{"formula": "AcSCl", "sg": "F-43m", "xc": "PBEsol", "εs": 12.2}